Computed values

Calculations on rhombohedral MgHPO₃·6H₂O in R3 with r²SCAN+rVV10 shifted to the HSE06 gap yield an onset of direct absorption at 1 per μm of 8.17 eV, a calculated onset above band gap of 0.62 eV, an onset of direct absorption at 10 per μm of 8.55 eV, a direct absorption at 589 nm of 0.00 per μm and an efficiency of an ideal solar cell 0.5 μm thick by direct absorption of 0.0 %. Calculations on Ba2CoF6 in Cmce with r²SCAN+U shifted to the HSE06 gap yield an onset of direct absorption at 1 per μm of 7.54 eV, a calculated onset above band gap of 2.33 eV, an onset of direct absorption at 10 per μm of 7.83 eV, a direct absorption at 589 nm of 0.00 per μm and an efficiency of an ideal solar cell 0.5 μm thick by direct absorption of 0.0 %. With r²SCAN shifted to the HSE06 gap, we obtain for Ba2Tb2Cu2Ti2O11 in P4/mmm (remark: 4f levels left out) an onset of direct absorption at 1 per μm of 3.39 eV, a calculated onset above band gap of 0.62 eV, an onset of direct absorption at 10 per μm of 3.44 eV, a direct absorption at 589 nm of 0.00 per μm and an efficiency of an ideal solar cell 0.5 μm thick by direct absorption of 1.4 %. With r²SCAN shifted to the HSE06 gap, we obtain for monoclinic Ba1 Cu8 Mg2 O26 V6 in Pm an onset of direct absorption at 1 per μm of 3.25 eV, a calculated onset above band gap of 0.23 eV, an onset of direct absorption at 10 per μm of 3.60 eV, a direct absorption at 589 nm of 0.00 per μm and an efficiency of an ideal solar cell 0.5 μm thick by direct absorption of 2.8 %. Calculations on monoclinic Ca3 Mn1 O4 in C2/m with r²SCAN+U shifted to the HSE06 gap yield an onset of direct absorption at 1 per μm of 4.92 eV, a calculated onset above band gap of 0.49 eV, an onset of direct absorption at 10 per μm of 6.00 eV, a direct absorption at 589 nm of 0.00 per μm and an efficiency of an ideal solar cell 0.5 μm thick by direct absorption of 0.0 %. Calculations on monoclinic C₁₃H₁₃N₃OS in P2₁ with r²SCAN+rVV10 shifted to the HSE06 gap yield an onset of direct absorption at 1 per μm of 3.02 eV, a calculated onset above band gap of 0.02 eV, an onset of direct absorption at 10 per μm of 3.04 eV, a direct absorption at 589 nm of 0.00 per μm and an efficiency of an ideal solar cell 0.5 μm thick by direct absorption of 4.3 %. With r²SCAN shifted to the HSE06 gap, we obtain for monoclinic Ca1 O4 Rb2 Zn2 in C2/m an onset of direct absorption at 1 per μm of 3.62 eV, a calculated onset above band gap of 0.03 eV, an onset of direct absorption at 10 per μm of 4.68 eV, a direct absorption at 589 nm of 0.00 per μm and an efficiency of an ideal solar cell 0.5 μm thick by direct absorption of 0.8 %. Calculations on monoclinic Mn1 S2 Sr1 in P2₁/c with r²SCAN shifted to the HSE06 gap yield an onset of direct absorption at 1 per μm of 3.50 eV, a calculated onset above band gap of 0.27 eV, an onset of direct absorption at 10 per μm of 3.84 eV, a direct absorption at 589 nm of 0.00 per μm and an efficiency of an ideal solar cell 0.5 μm thick by direct absorption of 1.4 %. Calculations on CuMgO2 in P21/m with r²SCAN shifted to the HSE06 gap yield an onset of direct absorption at 1 per μm of 3.57 eV, a calculated onset above band gap of 0.05 eV, an onset of direct absorption at 10 per μm of 3.72 eV, a direct absorption at 589 nm of 0.00 per μm and an efficiency of an ideal solar cell 0.5 μm thick by direct absorption of 1.0 %. With r²SCAN+U shifted to the HSE06 gap, we obtain for monoclinic Ba1 Ca1 F7 Ni1 in P2₁/c an onset of direct absorption at 1 per μm of 3.39 eV, a calculated onset above band gap of 0.05 eV, an onset of direct absorption at 10 per μm of 5.11 eV, a direct absorption at 589 nm of 0.00 per μm and an efficiency of an ideal solar cell 0.5 μm thick by direct absorption of 1.3 %. Calculations on trigonal Br6 Ho1 In1 Sr1 in P3̄1c with r²SCAN+rVV10 shifted to the HSE06 gap (remark: 4f levels left out) yield an onset of direct absorption at 1 per μm of 4.10 eV, a calculated onset above band gap of 0.24 eV, an onset of direct absorption at 10 per μm of 4.31 eV, a direct absorption at 589 nm of 0.00 per μm and an efficiency of an ideal solar cell 0.5 μm thick by direct absorption of 0.0 %. Calculations on AgH4F5 in I41/a with r²SCAN shifted to the HSE06 gap yield an onset of direct absorption at 1 per μm of 6.30 eV, a calculated onset above band gap of 1.18 eV, an onset of direct absorption at 10 per μm of 8.88 eV, a direct absorption at 589 nm of 0.00 per μm and an efficiency of an ideal solar cell 0.5 μm thick by direct absorption of 0.0 %. Calculations on PrGaTeO6 in P-31c with r²SCAN shifted to the HSE06 gap (remark: 4f levels left out) yield an onset of direct absorption at 1 per μm of 5.65 eV, a calculated onset above band gap of 0.41 eV, an onset of direct absorption at 10 per μm of 6.01 eV, a direct absorption at 589 nm of 0.00 per μm and an efficiency of an ideal solar cell 0.5 μm thick by direct absorption of 0.0 %. Calculations on monoclinic Cu1 F6 Zn2 in P2₁/c with r²SCAN shifted to the HSE06 gap yield an onset of direct absorption at 1 per μm of 4.75 eV, a calculated onset above band gap of 0.04 eV, an onset of direct absorption at 10 per μm of 8.18 eV, a direct absorption at 589 nm of 0.00 per μm and an efficiency of an ideal solar cell 0.5 μm thick by direct absorption of 0.0 %. With r²SCAN+rVV10 shifted to the HSE06 gap, we obtain for monoclinic C₁₁H₁₅NO₂ in P2₁ an onset of direct absorption at 1 per μm of 4.21 eV, a calculated onset above band gap of 0.00 eV, an onset of direct absorption at 10 per μm of 4.44 eV, a direct absorption at 589 nm of 0.00 per μm and an efficiency of an ideal solar cell 0.5 μm thick by direct absorption of 0.0 %. Calculations on CaAl2Se4 in Cccm with r²SCAN+rVV10 shifted to the HSE06 gap yield an onset of direct absorption at 1 per μm of 4.28 eV, a calculated onset above band gap of 0.39 eV, an onset of direct absorption at 10 per μm of 4.67 eV, a direct absorption at 589 nm of 0.00 per μm and an efficiency of an ideal solar cell 0.5 μm thick by direct absorption of 0.0 %. With r²SCAN shifted to the HSE06 gap, we obtain for Ba3TeO6 in R-3 an onset of direct absorption at 1 per μm of 4.94 eV, a calculated onset above band gap of 0.59 eV, an onset of direct absorption at 10 per μm of 5.52 eV, a direct absorption at 589 nm of 0.00 per μm and an efficiency of an ideal solar cell 0.5 μm thick by direct absorption of 0.0 %. With r²SCAN shifted to the HSE06 gap, we obtain for rhombohedral B4 Bi1 O12 Sc3 in R32 an onset of direct absorption at 1 per μm of 5.37 eV, a calculated onset above band gap of 0.14 eV, an onset of direct absorption at 10 per μm of 5.61 eV, a direct absorption at 589 nm of 0.00 per μm and an efficiency of an ideal solar cell 0.5 μm thick by direct absorption of 0.0 %. Calculations on triclinic C₁₃H₂₀Br₂N₄Ni in P1̄ with r²SCAN+rVV10 shifted to the HSE06 gap yield an onset of direct absorption at 1 per μm of 3.91 eV, a calculated onset above band gap of 0.38 eV, an onset of direct absorption at 10 per μm of 5.88 eV, a direct absorption at 589 nm of 0.00 per μm and an efficiency of an ideal solar cell 0.5 μm thick by direct absorption of 0.2 %. With r²SCAN+rVV10 shifted to the HSE06 gap, we obtain for monoclinic Na1 P1 S4 Sr1 in P2₁/m an onset of direct absorption at 1 per μm of 4.04 eV, a calculated onset above band gap of 0.59 eV, an onset of direct absorption at 10 per μm of 4.63 eV, a direct absorption at 589 nm of 0.00 per μm and an efficiency of an ideal solar cell 0.5 μm thick by direct absorption of 0.1 %. With r²SCAN+rVV10 shifted to the HSE06 gap, we obtain for alpha-PbSnF₄ in P4/nmm an onset of direct absorption at 1 per μm of 4.38 eV, a calculated onset above band gap of 0.14 eV, an onset of direct absorption at 10 per μm of 4.43 eV, a direct absorption at 589 nm of 0.00 per μm and an efficiency of an ideal solar cell 0.5 μm thick by direct absorption of 0.0 %. With r²SCAN shifted to the HSE06 gap, we obtain for orthorhombic Ba1 Mg1 O7 Te2 in Ama2 an onset of direct absorption at 1 per μm of 4.15 eV, a calculated onset above band gap of 0.34 eV, an onset of direct absorption at 10 per μm of 4.87 eV, a direct absorption at 589 nm of 0.00 per μm and an efficiency of an ideal solar cell 0.5 μm thick by direct absorption of 0.0 %. Calculations on triclinic Cd3 Li2 O12 Se4 in P1̄ with r²SCAN shifted to the HSE06 gap yield an onset of direct absorption at 1 per μm of 5.25 eV, a calculated onset above band gap of 0.21 eV, an onset of direct absorption at 10 per μm of 5.73 eV, a direct absorption at 589 nm of 0.00 per μm and an efficiency of an ideal solar cell 0.5 μm thick by direct absorption of 0.0 %. Calculations on orthorhombic Mg3 S1 Se2 in Immm with r²SCAN shifted to the HSE06 gap yield an onset of direct absorption at 1 per μm of 3.97 eV, a calculated onset above band gap of 1.08 eV, an onset of direct absorption at 10 per μm of 4.78 eV, a direct absorption at 589 nm of 0.00 per μm and an efficiency of an ideal solar cell 0.5 μm thick by direct absorption of 0.2 %. With r²SCAN shifted to the HSE06 gap, we obtain for tetragonal Hf2 N2 O1 in I4/mmm an onset of direct absorption at 1 per μm of 3.37 eV, a calculated onset above band gap of 0.34 eV, an onset of direct absorption at 10 per μm of 3.67 eV, a direct absorption at 589 nm of 0.00 per μm and an efficiency of an ideal solar cell 0.5 μm thick by direct absorption of 1.6 %. With r²SCAN+rVV10 shifted to the HSE06 gap, we obtain for C14H26NiO6 in P-1 an onset of direct absorption at 1 per μm of 4.45 eV, a calculated onset above band gap of 0.34 eV, an onset of direct absorption at 10 per μm of 4.83 eV, a direct absorption at 589 nm of 0.00 per μm and an efficiency of an ideal solar cell 0.5 μm thick by direct absorption of 0.0 %. Calculations on monoclinic Ge2 K2 O7 Zr1 in C2/c with r²SCAN shifted to the HSE06 gap yield an onset of direct absorption at 1 per μm of 6.27 eV, a calculated onset above band gap of 0.33 eV, an onset of direct absorption at 10 per μm of 6.71 eV, a direct absorption at 589 nm of 0.00 per μm and an efficiency of an ideal solar cell 0.5 μm thick by direct absorption of 0.0 %. Calculations on Ra3MnTa2O9 in P-3m1 with r²SCAN+U shifted to the HSE06 gap yield an onset of direct absorption at 1 per μm of 4.28 eV, a calculated onset above band gap of 0.33 eV, an onset of direct absorption at 10 per μm of 5.38 eV, a direct absorption at 589 nm of 0.00 per μm and an efficiency of an ideal solar cell 0.5 μm thick by direct absorption of 0.0 %. Calculations on monoclinic Br6 Fr1 Ta1 in C2/c with r²SCAN+rVV10 shifted to the HSE06 gap yield an onset of direct absorption at 1 per μm of 3.08 eV, a calculated onset above band gap of 0.11 eV, an onset of direct absorption at 10 per μm of 3.15 eV, a direct absorption at 589 nm of 0.00 per μm and an efficiency of an ideal solar cell 0.5 μm thick by direct absorption of 3.6 %. Calculations on C10H8Cl2CuN2 in P-1 with r²SCAN+rVV10 shifted to the HSE06 gap yield an onset of direct absorption at 1 per μm of 3.84 eV, a calculated onset above band gap of 0.57 eV, an onset of direct absorption at 10 per μm of 4.54 eV, a direct absorption at 589 nm of 0.00 per μm and an efficiency of an ideal solar cell 0.5 μm thick by direct absorption of 0.5 %. With r²SCAN shifted to the HSE06 gap, we obtain for hexagonal Cu1 Lu1 O2 in P6₃/mmc an onset of direct absorption at 1 per μm of 4.26 eV, a calculated onset above band gap of 0.35 eV, an onset of direct absorption at 10 per μm of 4.34 eV, a direct absorption at 589 nm of 0.00 per μm and an efficiency of an ideal solar cell 0.5 μm thick by direct absorption of 0.0 %. With r²SCAN+rVV10 shifted to the HSE06 gap, we obtain for orthorhombic Br3 Cs2 F1 Pd1 in Amm2 an onset of direct absorption at 1 per μm of 3.46 eV, a calculated onset above band gap of 0.65 eV, an onset of direct absorption at 10 per μm of 3.97 eV, a direct absorption at 589 nm of 0.00 per μm and an efficiency of an ideal solar cell 0.5 μm thick by direct absorption of 1.6 %.